Calculated properties

amorphous SiO2 with 4.1 OH per nm², reaction O-H* + MoF6 → O-MoF5* + HF at a full inhibitor layer of trimethoxy(propyl)silane (bound by Si(nPr)(OMe)3 + H* → SiC5H13O2* + CH4O; 2.8 per nm²), 1.45 nm² cell, gas at 10 Pa by transition-state theory on rev-vdW-DF2//r2SCAN+rVV10 (remark: not checked against measurements; one patch of a glass that a learned potential made; the slab has a lower form; with estimated vibrations) => log10(r_net / s⁻¹) per site at 250 °C, competing reactions neglected -21.0, log10(r_net / s⁻¹) per site at 400 °C, competing reactions neglected -16.2, log10(r_net / s⁻¹) per site at 550 °C, competing reactions neglected -13.0
amorphous Si3N4 with 4.3 NH2 and 4.3 NH per nm², reaction [C2H3O2]* + HfCl4 → Cl* + [C2H3O2]HfCl3 at a full inhibitor layer of acetic acid (bound by AcOH + NH2* → C2H3O2* + NH3; 4.3 per nm²), 1.16 nm² cell, gas at 10 Pa by transition-state theory on ωB97M-V//r2SCAN+rVV10 (remark: not checked against measurements; its edge-sharing tetrahedra may be unusually reactive; one patch of a glass that a learned potential made; the slab has a lower form; with estimated vibrations) => log10(r_net / s⁻¹) per site at 150 °C, competing reactions neglected -21.1, log10(r_net / s⁻¹) per site at 250 °C, competing reactions neglected -14.6, log10(r_net / s⁻¹) per site at 350 °C, competing reactions neglected -10.1
bare Ru(0001) surface, reaction HfCp(NMe2)3 → Hf(C5H5)(NMe2)2* + NMe2* (HfCp(NMe2)3 = (cyclopentadienyl)tris(dimethylamido)hafnium) at a full inhibitor layer of ethanethiol (bound by EtSH → C2H5S* + ½ H2; 6.3 per nm²), less one molecule per cell,, 1.57 nm² cell, gas at 10 Pa by transition-state theory on r2SCAN+rVV10 (remark: not checked against measurements; from a constrained structure, not a true saddle; the final products' energy is unknown; with estimated vibrations) => log10(r_net / s⁻¹) per site at 150 °C, competing reactions neglected -53.2, log10(r_net / s⁻¹) per site at 250 °C, competing reactions neglected -44.3, log10(r_net / s⁻¹) per site at 350 °C, competing reactions neglected -38.3
a-HfO₂ (6.7 OH/nm²), reaction MoCl5 → MoCl4* + Cl* at a full inhibitor layer of butanethiol (bound by BuSH + OH* → C4H9S* + H2O; 3.3 per nm²), 1.19 nm² cell, gas at 10 Pa by transition-state theory on HSE06-D3(BJ)//r2SCAN+rVV10 (remark: not checked against measurements; from a constrained structure, not a true saddle; one patch of a glass that a learned potential made; other bonds change too; the product can fall back, so it assumes a further step that takes 1 s; with estimated vibrations) => log10(r_net / s⁻¹) per site at 250 °C, competing reactions neglected -6.8, log10(r_net / s⁻¹) per site at 400 °C, competing reactions neglected -7.5, log10(r_net / s⁻¹) per site at 550 °C, competing reactions neglected -8.6